ωB97M(2) with measured sublimation enthalpies predicts that the reaction Ir(MeCp)(chd)(g) + 6 HCOOH(g) → Ir(s) + C6H6(g) + 12 CO(g) + 21/2 H2(g) (chd: 1,3-cyclohexadiene) (remark: the same calculation in ωB97M-V missed its lab check) has a reaction enthalpy at 298 K of 9.36 eV.

DFT-r2SCAN gives B-site Mg paired with a H interstitial (Mg_B–H_i) in cubic boron nitride (charge 0, atom: N with 3 B at 1.50 to 1.51 Å and 1 Mg at 1.82 Å, 1.8 Å from the defect) a Bader charge of N (ground state) of -2.23 e and a change in the Bader charge of N (from the perfect crystal) of -0.04 e.